Computed values

According to GGA-PBEsol, orthorhombic TiZnNi6 (Cmmm, No. 65) (in the ZrTiNi6 lattice) has a total magnetic moment per atom of 0.1 Bohr magnetons per atom.